Calculated properties

r²SCAN run on Ag1 Gd1 O1 S1 (P4/nmm) finished: bulk modulus = 87 GPa